## P6_3/mmc BN(0001) grown on F-43m BeTe(110)
r2SCAN+rVV10 with HSE06 band edges results
valence offset (film less substrate): -1.58 eV
conduction offset (film less substrate): 1.55 eV

## I-42d SiO2(001) grown on P2/c YTaO4(11-1)
r2SCAN+rVV10 with HSE06 band edges results
valence offset (film less substrate): -0.889 eV
conduction offset (film less substrate): 1.31 eV